Computed values

## Ga3Co2Mn (P4/mmm, tetragonal)
SevenNet-0 (machine-learned potential) results
remark: doubtful: it relaxed to a cell whose proportions differ from the given one's by over 8%
bulk modulus K: 122 GPa

## InIrS4 (P2/m, monoclinic)
DFT-r2SCAN results
bulk modulus K: 71 GPa

## In3GaP3Sb (Amm2)
DFT-PBEsol results
bulk modulus K: 62 GPa

## In6Se5S (P3m1, trigonal)
PET-OMAD-S+D3(BJ) (machine-learned potential) results
bulk modulus K: 36 GPa

## Mg2PbSe2Te (P3m1, trigonal)
PET-OMAD-S (machine-learned potential) results
bulk modulus K: 53 GPa

## Nb12Li7N24 (P-1, triclinic)
DFT-r2SCAN results
bulk modulus K: 91 GPa

## Cu5NiCo4 (Cm, monoclinic)
PET-OMat-S (machine-learned potential) results
bulk modulus K: 167 GPa

## Cd3Zn4Te7 (Cm)
DFT-PBEsol results
bulk modulus K: 46 GPa